Calculated properties

crystal & case & method & remark & ΔE$_{elec}$ of reaction [eV] & ΔG at 200 °C with each gas at 1 bar [eV] & ΔG at 300 °C with each gas at 1 bar [eV] & ΔG at 400 °C with each gas at 1 bar [eV] \\
\hline
the reaction Ru(C2H5)Cp(CO)2(g) + 2 HCHO(g) → Ru(s) + 7/2 C2H2(g) + 4 CO(g) + 7/2 H2(g) & - & rev-vdW-DF2 & this method missed its lab check, putting depositions too far uphill & 10.90 & 4.33 & 3.18 & 2.02 \\
reaction Mo(acac)3(g) + 27/10 SiH4(g) → Mo(s) + 27/10 SiH3OC(CH3)(CHC(CH3)(O))(g) + 3/10 CO2(g) + 6/5 CH4(g) & acac: acetylacetonate & RPBE//rev-vdW-DF2 & this method missed its lab check, putting depositions too far uphill & -0.95 & -1.34 & -1.47 & -1.59 \\
reaction 1/2 [RhCl(PF3)2]2(g) + 1/3 NH3(g) → Rh(s) + 2 PF3(g) + 1/6 N2(g) + HCl(g) & - & r2SCAN+rVV10//rev-vdW-DF2 & this method missed its lab check, putting depositions too far uphill & 1.96 & -0.01 & -0.36 & -0.71 \\